Cd adatom on free-standing graphene with a divacancy, transition-state structure for through-plane migration across the sheet / r2SCAN+rVV10 / distance from the sheet's mid-plane 1.48 Å / Bader charge of Cd 0.70 e / Hirshfeld moment of Cd 0.26 μB / net spin moment 0 μB / shortest Cd-C distance 2.26 Å / deformation energy of the sheet 1.68 eV
one Na atom on free-standing monolayer 1H-WS2 with two neighbouring empty S columns, at the transition state for passing through / r2SCAN+rVV10 / distance from the sheet's mid-plane 0.00 Å / Bader charge of Na 0.76 e / Hirshfeld moment of Na 0.04 μB / net spin moment 1 μB / shortest Na-W distance 2.36 Å / shortest Na-S distance 2.71 Å